First-principles data

Calculations on a vacancy of Se beside a vacancy of Se in the same plane in free-standing monolayer 1T-ZrSe2 with r²SCAN+rVV10 (remark: depends on the cell's size; not checked against measurements) yield an E_f(q = 0), referenced to bulk Se of 5.84 eV, an E_form of the neutral defect, Zr-rich of 1.36 eV and an E_form of the neutral defect, Se-rich of 5.84 eV.
Calculations on the etch step *Ga + *NH + HCl(g) + H2O(g) → *Ga-Cl + *NH-H + H2O(g) (HCl splitting its H-Cl bond over Ga and NH, with H2O as the proton's relay) on (OH + H)/GaN(10-10) (1 OH per top Ga site, 1 H per top N site) (A_cell = 0.99 nm²) with r²SCAN+rVV10 yield a vacuum-referenced energy of the slab's highest occupied state after reaction and desorption of any volatile product of -6.86 eV, a vacuum-aligned lowest unoccupied level of the product slab, free of gaseous products of -3.98 eV and a dipole moment change Δμ_z per cell (z pointing out of the surface, after minus before the step, any volatile product removed) of -0.18 e Å.
With ωB97M-V//r²SCAN+rVV10, we obtain for SiH2Br2 adsorbate on a hydroxylated α-Al2O3(0001) surface with a bridging OH coverage of 15.3 per nm² (0.73 intact molecules per nm²) (remark: not checked against measurements) an electronic adsorption energy ΔE_ads, exothermic negative of -0.66 eV.
With PBEsol on HSE06 geometries, we obtain for an O vacancy (charge 0; 0.9 Å into the Si from the interface; nearest its centre are Si at 1.3 Å, Si at 1.4 Å and O at 2.1 Å) in a stack of SiO2-covered Si(001) (model #2) (remark: atoms' shifts narrowly missed their lab check; one small model of the interface) a Si 2p ΔBE due to the defect (initial state, single atom, r = 3.8 Å from the defect centre) of -0.02 eV, an O 1s ΔBE due to the defect (initial state, single atom, r = 4.0 Å from the defect centre) of 0.00 eV, a Si 2p ΔBE due to the defect (initial state, single atom, r = 4.1 Å from the defect centre) of 0.00 eV, an O 1s ΔBE due to the defect (initial state, single atom, r = 4.2 Å from the defect centre) of 0.00 eV and an O 1s ΔBE due to the defect (initial state, single atom, r = 4.3 Å from the defect centre) of 0.03 eV.
With r²SCAN+rVV10//rev-vdW-DF2, we obtain for the reaction RuOF* → RuO* + F* on Ru(0001) precovered with 23.6 B per nm² (1.02 nm² cell) (remark: the same calculation in rev-vdW-DF2 missed its lab check on clean surfaces' barriers; the surface itself rearranges; the layer rearranges into a lower form than its reference; the layer has a lower arrangement that the search missed; the search may have missed a lower arrangement of the layer; only an estimate, as no saddle converged) an activation barrier for the back reaction starting from separately adsorbed products of 0.97 eV.
With PBE0-D3(BJ) on r²SCAN+rVV10 geometries, we obtain for the reaction Si-C + H2 → Si-H + H-C of one molecule with one Si-C bond in organosilicate glass (SiCOH) with CH2 as a quarter of its bridges (modelled as Si32C16O48H32) (lowest found in a search over such bonds) (remark: barely checked against measurements; the glass is a bond-switching model; probably about 0.2 eV too low, to judge by coupled cluster on molecules) a saddle-point energy (isolated molecule + pristine glass taken as zero) of 2.59 eV.
Calculations on the perovskite modification of SrSnO3 (+3% biaxial strain in the (001) film plane, Pnma symmetry) with DFT (PBEsol) (remark: not checked against measurements) yield a total-energy difference (strained minus stress-free cell) of 95.3 meV per formula unit and an in-plane stress (σ_xx + σ_yy)/2 (tensile positive) of 7.6 GPa.
Calculations on the Si-Ge oxidation reaction of SiH2(GeH3)-GeH3 (a molecular model of SiGe) with aqueous peroxyacetic acid (oxidation in a single elementary step, 1 molar etchant, 3 more waters included explicitly) with LC-ωPBE-D3(BJ)/SMD//B3LYP-D4 (remark: this method missed its lab check) yield a relative Gibbs energy of the pre-reactive complex (25 °C, separated reactants as zero) of 19.5 kJ mol⁻¹, a Gibbs energy of the transition state relative to the separated reactants (Si-O forms, Ge-O forms, Si-Ge breaks, O-O breaks and H transfer, 25 °C) of 136.7 kJ/mol and a G(product complex) − G(separated reactants) at 25 °C of -401.5 kJ mol⁻¹.
With transition-state theory on r²SCAN+rVV10, we obtain for the reaction nPrCOOH → C4H7O2* + H* (by O-H scission, with the H going to the surface's N; nPrCOOH = butanoic acid) on bare TiN(100) (1.16 nm² cell, gas at 10 Pa) (remark: this method missed its lab check on sticking probabilities; the product can fall back, so it assumes a further step that takes 1 s; the saddle may be that of another motion) a common logarithm of the net per-site reaction rate in s⁻¹ at 150 °C, competition from other reactions ignored of 4.4, a common logarithm of the net per-site reaction rate in s⁻¹ at 250 °C, competition from other reactions ignored of 4.0, a common logarithm of the net per-site reaction rate in s⁻¹ at 350 °C, competition from other reactions ignored of 1.4 and a common logarithm of the net per-site reaction rate in s⁻¹ at 450 °C, competition from other reactions ignored of -0.7.
Calculations on the reaction Si-H + HF → Si-F + H2 of one molecule with one Si-H bond in hydrogenated amorphous silicon, with 10% H (modelled as H12Si108) (at one 1.49 Å bond picked for a low transition state, with the attacked Si bonded to H at 1.49, H at 1.49, Si at 2.30 and Si at 2.30 Å, and the leaving H to Si at 1.49 Å, the 1st of 2 such) with PBE0-D3(BJ) on r²SCAN+rVV10 geometries (remark: barely checked against measurements; a learned potential made the glass; other bonds change too; probably about 0.2 eV too low, to judge by coupled cluster on molecules; the highest of 2 saddles) yield a barrier height from the molecule's lowest-energy configuration adjacent to the bond of 1.39 eV.
With r²SCAN+rVV10, we obtain for Ge-substituted wurtzite Al0.75Sc0.25N (cation-site fraction 12.5%) with compensating cation vacancies (cation-site fraction 4.17%) (zero external stress, random alloy modelled by one Al28Sc12Ge6N48 SQS) a mean Z*_⊥(Al), perpendicular to c of 2.64 e, a mean Z*_zz of Al (z ∥ c) of 2.71 e, a mean Z*_⊥(Ge), perpendicular to c of 3.16 e, a mean Z*_zz of Ge (z ∥ c) of 3.34 e, a mean Z*_⊥(Sc), perpendicular to c of 3.01 e and a mean Z*_zz of Sc (z ∥ c) of 3.35 e.
Calculations on rutile TiO2 codoped with 1 Be_Ti and 2 F_O per 8 f.u. (energetically most favorable arrangement found, stress-free monoclinic cell (Cm), referred to ideal rutile axes with a ≤ b) with r²SCAN+rVV10 (remark: not checked against measurements; undoped rutile TiO2 comes out much too soft; includes local shifts around the defects) yield a mean polar displacement Δ_Ti along a of 0.039 Å, an average b-axis polar displacement of titanium atoms of 0.000 Å and a mean polar off-centring of titanium along the c axis of 0.000 Å.
With r²SCAN-D4/SMD//B3LYP-D4, we obtain for the aqueous cleavage of the Si-Ge bond of Si(GeH3)2(OH)-GeH3 (a cluster model of SiGe) by water (3 further explicit waters, in pure water, an alternative to the lowest path found, direct path with no adduct) (remark: this method missed its lab check; ωB97M-V's barriers for Ge and SiGe are far above those from measured etch rates) a maximum Gibbs energy rise from the reactants or any minimum to a later transition state at 25 °C of 83.0 kJ mol⁻¹.
With ωB97M-V/SMD//B3LYP-D4, we obtain for the aqueous cleavage of the Si-Si bond of Si(OH)3-SiH3 (a cluster model of silicon) by HF (3 further explicit waters, etchant at 1 mol/L, associative path) (remark: this method missed its lab check) a relative Gibbs energy of the pre-reactive complex (25 °C, separated reactants as zero) of 17.9 kJ mol⁻¹, a ΔG‡(TS1) relative to separated reactants (Si–F formation + 2 H transfers, 25 °C) of 51.4 kJ mol⁻¹, a G(adduct intermediate) − G(separated reactants) at 25 °C of 38.3 kJ mol⁻¹, a free energy of the second transition state (Si–Si bond breaking, 3 hydrogen transfers) with respect to the isolated reactants at 25 °C of 71.5 kJ mol⁻¹ and a G(product complex) − G(separated reactants) at 25 °C of -122.7 kJ mol⁻¹.
Calculations on the etch step (*N)2(*NH)Sn(NH2) + HF(g) + H2O(g) → (*N)2(*NH)SnF + H2O(g) + NH3(g) (HF replacing NH2, with H2O as the proton's relay; Sn in place of the reacting Si atom) on β-Si3N4(0001) with 6.0 NH2 and 6.0 NH per nm² (1.50 nm² cell) with HSE06-D3(BJ)//r²SCAN+rVV10 with a ωB97M-V cluster correction (remark: r2SCAN+rVV10 missed its lab check on barriers) yield an activation barrier (from an intermediate) of 0.31 eV, a relative TS energy (separated reactants = 0) of -0.77 eV, a reverse activation energy from an intermediate of 0.77 eV and a largest forward energy span between any two states of the reaction profile, including desorption of 0.96 eV.
Calculations on the gas-phase dissociation AsOF3⁻ → AsF3⁻ + O with ωB97M-V//ωB97X-D3(BJ) (remark: not checked against measurements; unsure, as CCSD(T) disagrees) yield a reaction energy for dissociation at 0 K of 4.13 eV.